At the transition-state theory on RPBE with PBEsol's prefactor level, a lone cobalt adatom on a pseudomorphic Ni monolayer film on Cu(111) (remark: not checked against measurements; the added element's arrangement is assumed; only a scale, as the barrier is under 3 kT) shows a single-path hopping rate in the most favourable direction at 250 °C of 3e+11 s⁻¹ and a single-path hopping rate in the most favourable direction at 400 °C of 5.2e+11 s⁻¹. According to transition-state theory on rev-vdW-DF2 with r²SCAN+rVV10's prefactor, a N adatom on bare TiC(100) (remark: the same calculation in r2SCAN+rVV10 missed its lab check on barriers) has a single-path hopping rate in the most favourable direction at 25 °C of 7.2 s⁻¹, a single-path hopping rate in the most favourable direction at 100 °C of 1700 s⁻¹, a single-path hopping rate in the most favourable direction at 250 °C of 900000 s⁻¹ and a single-path hopping rate in the most favourable direction at 400 °C of 2.9e+07 s⁻¹. According to transition-state theory on RPBE with r²SCAN+rVV10's prefactor, an individual Hf atom on the (211) surface of Mo (remark: the same calculation in r2SCAN+rVV10 missed its lab check on barriers) has a single-path hopping rate in the most favourable direction at 25 °C of 140000 s⁻¹, a single-path hopping rate in the most favourable direction at 100 °C of 3.8e+06 s⁻¹, a single-path hopping rate in the most favourable direction at 250 °C of 1.6e+08 s⁻¹ and a single-path hopping rate in the most favourable direction at 400 °C of 1.3e+09 s⁻¹. At the transition-state theory on RPBE with r²SCAN+rVV10's prefactor level, a V adatom on bare TiN(100) (remark: the same calculation in r2SCAN+rVV10 missed its lab check on barriers; the program warned about an electronic state) shows a single-path hopping rate in the most favourable direction at 25 °C of 240000 s⁻¹, a single-path hopping rate in the most favourable direction at 100 °C of 5.5e+06 s⁻¹, a single-path hopping rate in the most favourable direction at 250 °C of 1.9e+08 s⁻¹ and a single-path hopping rate in the most favourable direction at 400 °C of 1.3e+09 s⁻¹. According to transition-state theory on RPBE with PBEsol's prefactor, an individual Fe atom on the (111) surface of Rh (remark: the same calculation in r2SCAN+rVV10 missed its lab check on barriers) has a single-path hopping rate in the most favourable direction at 25 °C of 3e+09 s⁻¹, a single-path hopping rate in the most favourable direction at 100 °C of 1.2e+10 s⁻¹, a single-path hopping rate in the most favourable direction at 250 °C of 5.7e+10 s⁻¹ and a single-path hopping rate in the most favourable direction at 400 °C of 1.4e+11 s⁻¹. According to transition-state theory on r²SCAN+rVV10 with RPBE's prefactor, a single Ti adatom on 3% biaxially tensile-strained Co(0001) (remark: not checked against measurements) has a single-path hopping rate in the most favourable direction at 25 °C of 1.1e+10 s⁻¹, a single-path hopping rate in the most favourable direction at 100 °C of 3.7e+10 s⁻¹ and a single-path hopping rate in the most favourable direction at 250 °C of 1.4e+11 s⁻¹. At the transition-state theory on PBEsol with r²SCAN+rVV10's prefactor level, a single Ge adatom on Mg(0001) (remark: the same calculation in r2SCAN+rVV10 missed its lab check on barriers; only a scale, as the barrier is under 3 kT) shows a single-path hopping rate in the most favourable direction at 250 °C of 2.4e+11 s⁻¹ and a single-path hopping rate in the most favourable direction at 400 °C of 4e+11 s⁻¹. At the transition-state theory on PBEsol with r²SCAN+rVV10's prefactor level, a single In adatom on monolayer MoTe2 (remark: the same calculation in r2SCAN+rVV10 missed its lab check on barriers; the program warned about an electronic state) shows a single-path hopping rate in the most favourable direction at 25 °C of 1.5e+10 s⁻¹ and a single-path hopping rate in the most favourable direction at 100 °C of 3.8e+10 s⁻¹.